{"compound": "Al3Ni2", "space_group": "P-3m1", "system": "phosphorus trapped by the nickel vacancy", "method": "RPBE on rescaled r2SCAN geometries", "remark": "not checked against measurements", "log10 of the vacancy-to-host-atom ratio at which half of the phosphorus is trapped at 100 °C": -13.0, "log10 of the vacancy-to-host-atom ratio at which half of the phosphorus is trapped at 400 °C": -7.4, "log10 of the vacancy-to-host-atom ratio at which half of the phosphorus is trapped at 800 °C": -4.7}